DFT results

- Ru (P63/mmc), adsorbed atomic Cl on the (0001) surface, unreconstructed, with the B step (close-packed, with a triangular microfacet), on the vicinal (01-19) surface with terraces 10.5 Å wide on average, between A and B steps in turn, one Cl per 8.1 Å of step, with Cl at the step, in an fcc hollow, bonded to 2 Ru of the step's edge and 1 Ru of the terrace: DFT-PBEsol vertical position with respect to the bulk-terminated step edge (positive upward) 1.78 Å, in-plane offset Δx from the unrelaxed step edge in the step-down direction -0.72 Å, nearest Cl–Ru separation 2.43 Å
- Cu (Fm-3m), adsorbed atomic Se on the (111) surface, unreconstructed, with the B step (close-packed, with a triangular microfacet), on the vicinal (332) surface with terraces 11.7 Å wide, one Se per 7.6 Å of step, with Se at the step, in an fcc hollow, bonded to 2 Cu of the step's edge and 1 Cu of the terrace: DFT-PBEsol vertical position with respect to the bulk-terminated step edge (positive upward) 1.69 Å, in-plane offset Δx from the unrelaxed step edge in the step-down direction -0.68 Å, nearest Se–Cu separation 2.31 Å
- Mo (Im-3m), solute Ru on the (110) surface, unreconstructed, with the step along [1-11], on the vicinal (5 4 -1) surface with terraces 11.5 Å wide, one Ru per 8.1 Å of step, with Ru in place of a step-edge Mo atom: DFT-PBEsol vertical position with respect to the bulk-terminated step edge (positive upward) -0.26 Å, in-plane offset Δx from the unrelaxed step edge in the step-down direction -0.14 Å, nearest Ru–Mo separation 2.47 Å